DFT results

Crystal, Symmetry, System, Theory, Remark, Result
PtBa₄SI₂, P2/m, -, MACE-MPA-0 (machine-learned potential), -, formation energy per atom -1.5 eV/atom
CuLaP, P6₃/mmc, -, PET-OMAD-S (machine-learned potential), -, GH 74.84 GPa; modulus of elasticity (Hill average) 177.5 GPa; elastic constant C11 215.6 GPa; elastic constant C12 39.44 GPa; elastic constant C13 50.13 GPa; elastic constant C33 146.4 GPa
RhSn4, P3121, +2% biaxial strain in the (11-20) plane, GGA-PBEsol, -, theoretical band gap Eg 0.0 eV
PbRhSc₃Y₃Si, P-6, "(0001) in-plane biaxial strain of -3.6%, no out-of-plane cell relaxation", PET-MAD-S 1.6 (machine-learned potential), -, "strain energy 31.16 meV/atom; average in-plane normal stress (+ tensile, − compressive) -6.304 GPa"
L12 Pd₃V, -, "[001] axis strained by +4.5%, remaining dimensions unchanged", WC, doubtful, average vF 2.056 10⁵ m/s
BiInCsH, P3m1, -, GGA-PBEsol, -, incompressibility 20 GPa
LaRhP, P63/mmc, -, PET-OMAD-S (machine-learned potential), -, mean atomic volume 20 Å3/atom
Co₂Nb, P6₃/mmc, uniaxial [0001] strain of -1.5%, GGA-PBEsol, -, magnetic moment per atom 0.3 μB per atom